Computed values

When Mg3Hf2NbN6 in C2/m is calculated with r²SCAN, the volume-normalized absorption cross section of a small nanosphere in water (400–700 nm) is 2.4 μm²/μm³ and the volume-normalized absorption cross section of a small nanosphere in water (700–1350 nm) is 12 μm²/μm³.